Calculated properties

[MACE-MPA-0 (machine-learned potential)] rhombohedral sodium silver arsenide Na₃Ag₃As₂ (space group R3̄m, rhombohedral): average volume per atom = 24 Å³ per atom
[DFT-HSE06] rhombohedral cadmium mercury sulfide Cd₂Hg₃S₅ (space group R3m, rhombohedral), [11̄00] axis strained uniaxially by +1.2%: average transverse strain = -0.423 %